Calculated properties

compound, system, method, remark, intrinsic-atomic-orbital (IAO) charge of Si (ground state) [e]
SiO2 on (001)-oriented Si, Si atom (bonded to 1 O at 1.65 Å and 3 Si at 2.35 to 2.47 Å; 1.2 Å into the Si from the interface) in a stack, HSE06, one small model of the interface, 0.60